Simulation summary

formula, symmetry, system, theory, remark, result
Mg8S3O5, "C2, #5", -, r2SCAN, doubtful, hole effective mass (harmonic mean over directions) 1.016 m_e
InGaPSb, P3m1, "(11-20) surface, 8.4 Å film", PBEsol, -, surface energy γ 0.25 J/m²
(0001)-oriented AlGaO3 surface, "R-3, #148", 8.8 Å film, PBE, -, conduction band minimum below the vacuum level 2.84 eV
(0 1 0)-oriented AgAu2Pt3 surface, "Amm2, #38", 6.9 Å film, PBEsol, -, E_vac − EF 5.00 eV